In-Ga-Zn oxide (amorphous, 2:1:1 metal atomic ratio), O atom (bonded to 3 In and 1 Zn; 3.17 Å from the defect) at an O vacancy (charge 0; the missing O was bonded to 3 In and 1 Zn; nearest metals In at 1.8 Å, In at 2.0 Å, Zn at 2.1 Å, In at 2.6 Å and Ga at 3.3 Å)
functional: DFT (r2SCAN)
remark: such values missed their lab check; a learned potential made the glass
¹⁷O C_Q: 2.23 MHz
EFG tensor asymmetry: 0.35

free-standing (01-11) film of 4 cation layers cut from hexagonal (P-3m1) La2O3, 3.9 x 3.9 x 6.1 Å reference cell for hkl, uncovered surfaces
functional: HSE06 on r2SCAN+rVV10 geometries
remark: not checked against measurements; the k-mesh can miss a band edge
χ (bulk CBM, two-surface average): 0.39 eV

L12 AlZr$_3$
functional: DFT (r2SCAN)
remark: not checked against measurements
squared Drude plasma energy: 14.1 eV²

SiO$_2$ on strain-relaxed Si$_{0.25}$Ge$_{0.75}$(001), O atom (bonded to 2 Si at 1.62 Å with an angle of 158°; 5.4 Å into the amorphous SiO2 from the interface) in a stack
functional: PBEsol ΔSCF on HSE06 geometries
remark: atoms' shifts narrowly missed their lab check; one small model of the interface; the alloy is an ordered stand-in
O 1s CLS vs. mean BE inside a-SiO$_2$: 0.18 eV
initial-state contribution to the O 1s core-level shift relative to the mean line inside the amorphous SiO$_2$: 0.17 eV
O 1s binding-energy shift due to final-state effects (reference: average line inside the amorphous SiO$_2$ film): 0.01 eV

chain-C6 adsorbed on Ru(10-15), chain-C6: a chain of bare carbon atoms
functional: optB88-vdW//rev-vdW-DF2
remark: the same calculation in rev-vdW-DF2 missed its lab check
formation energy with CH$_4$(g) and H$_2$(g) as reference states: 8.05 eV

unterminated a-InGaZnO$_4$ slab, etch step Br2(g) → Br (on 1 In and 1 Zn) + Br (on 1 O) (Br2 breaking its Br-Br bond), simulation box with 1.16 nm² in-plane area
functional: HSE06-D3(BJ)//r2SCAN+rVV10
remark: one patch of a glass that a learned potential made
theoretical HOMO–LUMO gap of the thin slab before the step, including surface states: 2.99 eV
E$_{HOMO}$ (slab, before reaction, vs. vacuum): -8.03 eV
lowest unoccupied orbital energy of the initial slab on the absolute vacuum scale: -5.04 eV
theoretical E$_g$ of the thin slab with adsorbed products, surface states included: 2.85 eV

In-Ga-Zn oxide (amorphous, 5:1:6 metal atomic ratio), O atom (bonded to 2 In and 2 Zn; 2.84 Å from the defect) at an O vacancy holding two H (charge +2; as one H on metal and a hydroxyl; the missing O was bonded to 3 In; nearest metals In at 2.0 Å, In at 2.3 Å, In at 2.6 Å, In at 2.9 Å and In at 3.3 Å)
functional: DFT (r2SCAN)
remark: not checked against measurements; a learned potential made the glass; without the cell's charged background, about 0.2 eV higher per unit of positive charge; with the core hole its sign may differ
initial-state chemical shift of the O 1s binding energy from its mean in the defect-free film: 0.05 eV
initial-state ΔBE(O 1s) vs. the same atom without the defect: 0.04 eV

gaseous B(CH2SiMe3)Cl2, name: dichloro(trimethylsilylmethyl)borane
functional: ωB97M-V//ωB97X-D3(BJ)
remark: the ion is at best metastable
B 2p weight in the excess-electron MO of the relaxed anion: 53 %
Cl 3p weight in the excess-electron MO of the relaxed anion: 16 %
B 2s weight in the excess-electron MO of the relaxed anion: 12 %
excess-electron MO fraction outside the free atoms' occupied AO shells (optimized anion): 9 %
root-mean-square radius of the excess electron's orbital at the optimized anion geometry: 2.0 Å

In-Ga-Zn oxide (amorphous, 2:2:1 metal atomic ratio), O atom (bonded to 4 In; 2.73 Å from the defect) at interstitial H (charge -1; as a hydroxyl; nearest metals Ga at 2.6 Å, In at 2.6 Å, Ga at 2.6 Å, In at 2.7 Å and Ga at 3.1 Å)
functional: DFT (r2SCAN)
remark: not checked against measurements; a learned potential made the glass; it may ionize in a larger cell; metals trap two of the electrons, and in HSE06 such forms are almost never as stable as charge +1; without the cell's charged background, about 0.2 eV higher per unit of positive charge; with the core hole its sign may differ
initial-state chemical shift of the O 1s binding energy from its mean in the defect-free film: 0.06 eV
initial-state ΔBE(O 1s) vs. the same atom without the defect: -0.08 eV

a-In$_2$O$_3$, In atom (with a share of the trapped electrons; neighbours O at 2.05, 2.10, 2.24 and 2.38 Å; nearest metal In at 2.89 Å; 2.71 Å from the defect) at interstitial H (charge -1; as a hydroxyl; nearest metals In at 2.7 Å, In at 2.7 Å, In at 2.8 Å, In at 3.0 Å and In at 3.1 Å)
functional: DFT (r2SCAN)
remark: not checked against measurements; a learned potential made the glass; it may ionize in a larger cell; metals trap two of the electrons, and in HSE06 such forms are almost never as stable as charge +1; without the cell's charged background, about 0.2 eV higher per unit of positive charge; with the core hole its sign may differ
initial-state chemical shift of the In 1s binding energy from its mean in the defect-free film: 0.34 eV
initial-state ΔBE(In 1s) vs. the same atom without the defect: 0.52 eV

gas-phase dissociation Ni(CO)3(NCMe) → Ni(CO)3 + MeCN, NCMe: acetonitrile
functional: r2SCAN-D4//ωB97X-D3(BJ)
remark: not checked against measurements
BDE at 0 K: 0.82 eV

ferroelectric LiTaO3 (R3c), W on Ta's site
functional: r2SCAN with HSE06 band edges
remark: spin-orbit coupling matters here, and is left out; less sure for a partly filled d or f shell; the host's gap is unsure
(+1/0) donor level above the valence band: 4.20 eV
(+1/0) donor level below the conduction band: 1.24 eV

BN (F-43m), Si on B's site next to interstitial H, charge 0, atom: N with 3 B at 1.52 to 1.60 Å and 1 Si at 1.71 Å, 1.7 Å from the defect
functional: PBEsol ΔSCF on r2SCAN geometries
remark: such values missed their lab check
change in nitrogen 1s binding energy from its perfect-crystal value: -0.24 eV

amorphous SiO$_2$ with an areal fluorine density of 4.1 atoms/nm², etch step (*O)2SiF2 + HF(g) + HF(g) → (*O)SiF3 + *OH + HF(g) (HF breaking the Si-O back bond, with a second HF as the proton's relay), Si site with initial bond lengths Si-F 1.56, 1.58 Å and Si-O 1.60, 1.61 Å, breaking the 1.61 Å bond, 1.45 nm² cell
functional: HSE06-D3(BJ)//r2SCAN+rVV10 with a ωB97M-V cluster correction
remark: not checked against measurements; a lower adsorbed state, with the proton already passed, may exist; one patch of a glass that a learned potential made; one site of one small amorphous model; the surface is metastable, as it has a lower form
E$_{coads}$ (both molecules before reaction, negative when bound): -0.63 eV

neodymium-doped wurtzite AlN (25% of cation sites), 0 GPa, Al$_{36}$Nd$_{12}$N$_{48}$ quasirandom supercell, single configuration, one polar domain
functional: r2SCAN+rVV10
remark: not checked against measurements
piezoelectric tensor component e$_{33}$: 1.39 C/m2
piezoelectric tensor component e$_{31}$: -0.69 C/m2
piezoelectric tensor component e$_{15}$: -0.54 C/m2
piezoelectric stress constant e$_{31}$,f of a clamped thin film: -1.22 C/m2

CF$_2$/Co(0001), clean surface, not dissociated, surface concentration 1.19E14 cm-2
functional: r2SCAN+rVV10
remark: at best metastable, as a reacted form is lower in r2SCAN+rVV10
E$_{def}$(surface): 0.07 eV
ΔE$_{def}$ of the adsorbate: 0.13 eV
adsorbate-surface interaction energy E$_{int}$ at the adsorbed geometry: -2.59 eV
nonlocal vdW term of the adsorption energy: -0.23 eV
change in vibrational zero-point energy (ZPE) due to adsorption: 0.04 eV
maximum harmonic frequency of the adsorbate: 1024 cm⁻¹

(2×1)-reconstructed Si(100) with each dimer capped by one NH$_2$ and one H (NH$_2$ groups all on the same side of the row), reaction NH2* + aniline → NHPh* + NH3, surface cell area 1.18 nm², p = 10 Pa
functional: transition-state theory on rev-vdW-DF2//r2SCAN+rVV10
remark: this method missed its lab check on sticking probabilities; with estimated vibrations
log10(net TOF / s⁻¹) at 150 °C, without competing reactions: -9.9
log10(net TOF / s⁻¹) at 250 °C, without competing reactions: -8.2
log10(net TOF / s⁻¹) at 350 °C, without competing reactions: -7.1
log10(net TOF / s⁻¹) at 450 °C, without competing reactions: -6.3

tetragonal (P42/nmc) ZrO2 with Al on 6.25% of the cation sites and compensating vacancies on 1.56% of the O sites, clamped to the polar phase's (001) plane at -2% biaxial strain, in its own lowest orientation, one quasi-random Zr30Al2O63 cell
functional: r2SCAN+rVV10
mean net Bader charge of Al: 2.59 e
mean net Bader charge of Zr: 2.69 e
mean net Bader charge of O: -1.36 e

gas-phase reaction Nb(NtBu)H(NEt2)2 → Nb(NtBu)(NEt2) + HNEt2
functional: ωB97M-V//PBE0-D3(BJ)
remark: not checked against measurements; the saddle lies below the separated products; the products need a change of spin
single-step enthalpy barrier at 298 K: 218.7 kJ/mol
Gibbs free energy of activation at 298 K and 1 bar (one step): 218 kJ/mol
Gibbs free energy of activation at 500 K and 1 bar (one step): 218 kJ/mol
Gibbs free energy of activation at 700 K and 1 bar (one step): 219 kJ/mol

monoclinic ZrO$_2$ (P21/c) alloyed with Y and Ta at 6.25% and 6.25% of the metal sites, respectively, on a (001) polar-phase template at +2% epitaxial strain, in its own energetically favored orientation, one Zr$_{28}$Y$_2$Ta$_2$O$_{64}$ quasirandom configuration
functional: DFT (LDA)
remark: not checked against measurements
mean strain-clamped static permittivity, electronic plus ionic: 19.6
out-of-plane static dielectric constant at constant strain, long and twofold axes lying in the film plane: 22.3
ε$_∞$ (mean): 5.26
smallest principal value of ε$_r$^S (static): 16.4
intermediate principal component of the static permittivity tensor (clamped): 20.0
highest principal static k value at fixed strain: 22.4

aqueous half-reaction [CrO2(OH)2] + 2 H2O + 3 H⁺ + 3 e⁻ ⇌ [Cr(OH)3(H2O)3]
functional: ωB97M-V/C-PCM//B3LYP-D4 with no outer waters
remark: the same calculation in ωB97M-V/SMD missed its lab check
standard reduction potential E° versus the standard hydrogen electrode: 1.26 V

near-interfacial nitrogen vacancy in the Al$_2$O$_3$/Al$_{0.25}$Ga$_{0.75}$N(0001) system, depth 6.1 Å in Al$_{0.25}$Ga$_{0.75}$N, interface 2 = N-polar (000$\bar{1}$) Al$_{0.25}$Ga$_{0.75}$N meeting Al$_2$O$_3$, 1 Al + 3 Ga nearest neighbours
functional: TASK
remark: one site in one model; a metastable level in HSE06; the same calculation in HSE06 missed its lab check
E(+3/+2) − E$_V$, with E$_V$ of Al$_{0.25}$Ga$_{0.75}$N: 0.09 eV

polar orthorhombic (Pca21) ZrO2 with Ti on 6.25% of the cation sites, (001) film at -1% biaxial strain, one quasi-random Zr30Ti2O64 cell, single domain, axis 1 the long one and 3 along the polarization as counted from fluorite
functional: DFT (PBEsol)
remark: not checked against measurements
second-order elastic constant C44: 81 GPa
second-order elastic constant C55: 85 GPa
second-order elastic constant C66: 127 GPa

oxygen vacancy near the a-Al$_2$O$_3$/a-InGaZn$_4$O$_7$ interface, a-InGaZn$_4$O$_7$ side of interface 1, d = 6.4 Å
functional: DFT (r2SCAN)
remark: one site in one model; a metastable level in HSE06; the glass itself may hold the carrier; the same calculation in HSE06 missed its lab check
E(+1/0) − E$_V$, with E$_V$ of amorphous InGaZn$_4$O$_7$: 0.97 eV

gas-phase EI fragmentation ZrClBr$_2$ + e⁻ → [ZrClBr]⁺ + Br + 2e⁻
functional: CCSD(T)//ωB97X-D3(BJ)
remark: not checked against measurements
thermochemical threshold at 0 K: 11.80 eV

dissociative electron capture by gaseous BCl$_3$(PH$_3$) to give BCl$_2$(PH$_3$) + Cl⁻
functional: r2SCAN-D4//ωB97X-D3(BJ)
remark: not checked against measurements
thermochemical threshold at 0 K: 0.68 eV

gaseous MoCpMe(CO)3⁻, doublet, rearranged, anion of: tricarbonyl(cyclopentadienyl)(methyl)molybdenum
functional: ωB97X-D3(BJ)
Mo-C distance (min.): 1.916 Å

NH$_2$/NH-terminated β-Si$_3$N$_4$(0001) (6.0 NH$_2$ nm⁻², 6.0 NH nm⁻²), band of the rock of CH3 bonded to Si (the highest in wavenumber of 4 such; 2 modes per cell) at the reacting site after the step N-H* + SiMe3(NMe2) → N-SiMe2(NMe2)* + CH4, computational cell 1.5 nm² in area
functional: rev-vdW-DF2
remark: not checked against measurements; the product may have lower forms
absolute IR intensity A per cell (E-field perpendicular to the surface): 23 km/mol

amorphous Ta$_2$O$_5$ with 4.7 OH per 100 Å² of surface, reaction O-H* + Ru(PhEt)(Et-chd) → O-Ru(Et-chd)(PhEt·H)* (Ru(PhEt)(Et-chd) = (1-ethyl-1,4-cyclohexadiene)(ethylbenzene)ruthenium), 1.27 nm² of surface per supercell
functional: ωB97M-V//r2SCAN+rVV10
remark: r2SCAN+rVV10 missed its lab check on barriers; a lower path may exist; one patch of a glass that a learned potential made; the slab has a lower form
E$_a$ from the adsorbed state: 1.31 eV
transition-state level, with the zero of energy at the separated reactants: -0.29 eV

reaction cyclo[CH2CH2CH2CHCH]* → cyclo[CH2CH2CHCHCH]* + H* on Si-terminated C49-TiSi2(021) (axes a < c < b)
functional: r2SCAN+rVV10//rev-vdW-DF2
remark: the same calculation in rev-vdW-DF2 missed its lab check
barrier height from the adsorbed reactant to the transition state: 1.35 eV
TS energy vs. gas-phase reactant: -0.10 eV

the reaction C2H6* → C2H5* + H* on Si-terminated hexagonal MoSi2(10-11)
functional: r2SCAN+rVV10//rev-vdW-DF2
remark: not checked against measurements
reaction energy E$_{rxn}$, non-interacting separate adsorbates: -0.51 eV

BH3 adsorbed on bare Mo(110), coverage 0.89 per nm², intact
functional: vdW-DF2
remark: the same calculation in r2SCAN+rVV10 missed its lab check
adsorption energy per half B$_2$H$_6$ molecule consumed, free B$_2$H$_6$ as reference: -1.31 eV